DFT results

magnesium at the sigma-3 (110) CSL twist boundary of body-centred cubic Mo, one solute per 0.84 nm² of boundary area
functional: r2SCAN
remark: not checked against measurements
surface binding energy of the solute relative to a substitutional site in bulk Mo, negative for binding, at the most stable site on either fracture surface: -1.27 eV

F at the Mo/TiN coincidence phase boundary, (110) plane of Mo against the N-terminated (111) plane of TiN, Γ = 1/0.98 atoms/nm², 14:13 interface supercell, twisted by 0.8°, TiN lattice strained 0.2% and -2.7%
functional: r2SCAN
remark: not checked against measurements; an idealized interface, with no sites tried inside the TiN; the fracture surfaces are metastable
E_seg^FS, solute from a bulk substitutional site in Mo to the TiN fracture surface (negative = binding): -5.11 eV